First-principles data

Within r2SCAN+rVV10, trechmannite (AgAsS2) is found to have a bulk modulus K of 38 GPa.

C15 TaV2 [Fd-3m] was studied in the Boltzmann equation for a metal (on r2SCAN's electron-phonon coupling, with PBEsol's spin-orbit correction), where its electron mean free path λ at 300 K (r2SCAN, with any SOC correction) equals 1.6 nm, its ρ_ph(300 K) from r2SCAN with any SOC correction equals 98.39 uOhm cm, its ρ(300 K) for 8 nm × 8 nm wire (r2SCAN, SOC-corrected where applicable) equals 114.2 uOhm cm, its τ_Drude (300 K, r2SCAN, SOC-corrected where applicable) equals 5.6 fs, its maximum-to-minimum directional resistivity ratio from r2SCAN with any spin-orbit coupling correction equals 1.00 and its phonon-limited resistivity at 300 K along the most conductive direction (r2SCAN, with any spin-orbit correction) equals 98.39 uOhm cm.

V6AuGa [No. 200] was studied in r2SCAN, where its atomic volume equals 14.2 Å³/atom.

Within HSE06, K2Ti2O5 [No. 12] is found to have a theoretical E_g of 5.18 eV.